Within r2SCAN+rVV10, Re4S2Se3Te3 [P3m1] is found to have a D(E) averaged from about 0.4 eV below to about 0.4 eV above EF of 0.773 states/eV per atom. SnGeSi5C5 [Cm] (-2% biaxial strain in the (001) plane) was studied in GFN1-xTB (tight binding), where its D(E) averaged from about 0.4 eV below to about 0.4 eV above EF equals 0.179 states/eV per atom. Within DFT (PBEsol), AuFeTe2 [Cm] (+4.5% uniaxial strain along [100]) is found to have a D(E) averaged from about 0.4 eV below to about 0.4 eV above EF of 0.925 states/eV per atom, a largest on-site spin moment of 2.754 Bohr magnetons, a total energy per atom referenced to zero strain of 4.318 meV per atom and a σ (uniaxial, tension positive) of 1.109 GPa. Within DFT (PBE), TiNbN2 [P2/m] is found to have a D(E) averaged from about 0.4 eV below to about 0.4 eV above EF of 0.444 states/eV per atom.